amorphous InGaZnO4 generated with a cooling rate of 3 K/ps, O atom (bonded to 2 Ga and 1 Zn; 3.08 Å from the defect) at an O vacancy (charge +2; the missing O was bonded to 1 In, 2 Ga and 1 Zn; nearest metals In at 2.2 Å, Zn at 2.4 Å, Ga at 2.5 Å, Ga at 2.8 Å and In at 3.1 Å) | r2SCAN (remark: such values missed their lab check; a learned potential made the glass; the sign means little, as η is near 1) | ¹⁷O C_Q: -5.86 MHz | η (EFG): 0.97